{"compound": "amorphous InGaZnO4 (cooled at 270 K/ps)", "system": "In atom (bonded to 5 O; 2.79 Å from the defect) at interstitial H (charge -1; as a hydroxyl; nearest metals In at 2.7 Å, In at 2.8 Å, Ga at 3.2 Å, In at 3.5 Å and Zn at 3.5 Å)", "method": "LAK on r²SCAN geometries", "remark": "such values missed their lab check, which had only other elements; a learned potential made the glass; it may ionize in a larger cell; metals trap two of the electrons, and in HSE06 such forms are almost never as stable as charge +1", "quadrupole coupling C_Q of ¹¹⁵In [MHz]": -170}